K2CdGeTe4 in I-42m / r2SCAN+rVV10 / calculated bandgap 0.70 eV
Fe4CaO6 in Cmcm / r2SCAN+rVV10 / calculated bandgap 0.65 eV
ilmenite lithium metaniobate / HSE06 hybrid DFT / calculated bandgap 5.50 eV [lab value: LiNbO3 (R3c): optical gap = 3.8 eV (single crystal, approximate, absorption edge at 330 nm)]
scandium tellurate in P321 / HSE06 hybrid DFT / calculated bandgap 5.05 eV
ScBiCa2O6 in P2_1/c / HSE06 hybrid DFT / calculated bandgap 3.92 eV
NdSiBO5 in P3_1 / r2SCAN meta-GGA (remark: 4f levels left out) / calculated bandgap 6.06 eV
ordered In0.5Al0.5N in I-42d / TASK / calculated bandgap 2.42 eV [lab value: In0.5Al0.5N (alloy, wurtzite, P63mc): optical gap = 2.56 eV (film, sputtered on sapphire, degenerate n-type 10^20-10^21 cm-3, Burstein-Moss shifted)]
calcium metagermanate garnet / HSE06 hybrid DFT / calculated bandgap 4.58 eV
Ti2Ba3O7 in Fmm2 / HSE06 hybrid DFT / calculated bandgap 3.87 eV
HfSiTe3 in Pnma / HSE06 hybrid DFT / calculated bandgap 0.36 eV
MoAg6Cl12 in R-3 / HSE06 hybrid DFT / calculated bandgap 0.00 eV
HgCuAgGeSe4 in I-4 / HSE06 hybrid DFT / calculated bandgap 0.42 eV